First-principles data

Crystal  Symmetry  Case  Method  Result
NiAgAl2  C2/m  (010) surface, 7.1 Å film  EAM (force field)  surface energy γ 1.27 J m-2
α-GeTe(112̄0) surface  -  6.3 Å film  RPBE  ionization potential (IP) 4.98 eV
Ru(110) surface  Fm3̄m, cubic  13.2 Å film  DFT-LDA  mean NN distance 2.577 Å; z_max − z_min of the slab's atomic positions 11.66 Å; shortest interatomic contact 2.515 Å
face-centered cubic Ag  -  substitutional Au dopant, 6.25% Au  GGA-PBE  average DOS within approximately ±0.4 eV of the Fermi level 0.268 states/eV per atom
TiNiCu  I4mm  Pd substituting for Ni, 1 in 9  DFT-LDA  lattice constant a 3.077 Å; lattice parameter c 7.758 Å; ⟨d⟩ from the doped site to its 10 NNs 2.577 Å; lattice volume change on a per-atom basis 1.455 %
NiMgF₄  Cmmm, orthorhombic  -  MACE-MPA-0 (machine-learned potential)  volume per atom 11.4 A^3/atom
anatase HfO₂(001) surface  -  5.2 Å film  HSE06@PBE  ionization potential (IP) 7.09 eV
Mg₆S₅Se  P3m1, trigonal  -  DFT-LDA  lattice constant a 4.001 Å; lattice parameter c 19.48 Å
HfCu₂P₂(0001) surface  P3̄m1, trigonal  18.2 Å film  r²SCAN  average DOS within approximately ±0.2 eV of the Fermi level 0.125 states/eV per atom
CsIO₃  R3m, rhombohedral  N substitutional on O, 1 in 27  DFT-LDA  total spin magnetic moment of the cell 1 μB; maximum local spin moment 0.753 μB
L10 CuAu(110) surface  -  10.0 Å film  EAM (force field)  surface energy γ 1.42 J m-2
VTiO₄  Cmmm, orthorhombic  neutral Ti vacancy defect, under +1% of biaxial strain in the (001) plane ({001} on the underlying tetragonal axes), 24-atom cell, from the pure elements  GGA-PBE  E_form 7.69 eV